In2B2NAs3 (#38) by DFT (PBEsol) → V/N 17.5 Å3/atom
Ca2VO4 (#55), ↑↓↑↓ spin stacking of (010) planes by BLYP (remark: doubtful: it includes the strain energy of another functional's geometry) → energy difference E − EFM (reference initialized as FM) -0.10 meV per V atom
GeSb2S4 (#119) by PET-OMat-S (machine-learned potential) → V/N 23.5 Å3/atom
HfW2Se8 (#164) by HSEsol → computed band gap 0.80 eV
Nb2O5 (#12), [001], [010] shear strain component = +3% by HSE06 hybrid DFT → computed minimum vertical band gap 4.263 eV, strain energy 1.077 meV/atom, shear stress 0.647 GPa; vs measured: unstrained Nb2O5 (orthorhombic, Pbam): band gap 3.5 eV
ZrPdAgTl (#216) by RPA@r2SCAN → formation energy from the elements -0.29 eV/atom
Ba2WO5 (#62) by r2SCAN meta-GGA → V/N 15.4 Å3/atom
CuVF6 (#148) by r2SCAN meta-GGA (remark: doubtful) → orientationally averaged effective hole mass (harmonic average) 1.222 m_0